Task: estimate the optB88-vdW result for the (10-10) surface of Y3RhIn2Al3 in P-62m (18.5 Å film) (remark: doubtful).
Answer: density of states within about 0.2 eV of the Fermi level 0.646 states/eV per atom

Q: What does optB88-vdW give for Nb substituting for Zr in Zr4CoAg in P4/mcc (1 in 16) (remark: doubtful: it includes the strain energy of another functional's geometry)?
A: The substitution energy is 0.47 eV.

Q: What does r²SCAN+rVV10 give for the (100) surface of MgMnGe in P4/nmm (3.8 Å film)?
A: The net moment is 1.20 μB/atom.

Q: What does r²SCAN give for the (100) facet of lanthanum germanide LaGe in Cmcm (11.3 Å film)?
A: The mean distance to the nearest neighbour is 2.856 Å, the distance between the film's outermost nuclei is 9.056 Å and the shortest distance between two atoms is 2.543 Å.

Q: What does EAM (force field) give for intermetallic Fe3Co2Ni5 in P2/m?
A: The bulk modulus is 157 GPa.

Q: What does r²SCAN give for intermetallic Fe2Ir3Zn in P4/mmm?
A: The net moment is 1.03 μB/atom.

Task: estimate the DFT-LDA result for σ-Ni2P2O7 (remark: not the ground state).
Answer: net moment 0.36 μB/atom

Q: What does r²SCAN give for the (010) surface of Cs2S in Pnma (13.2 Å film)?
A: The surface energy is 0.23 J/m2.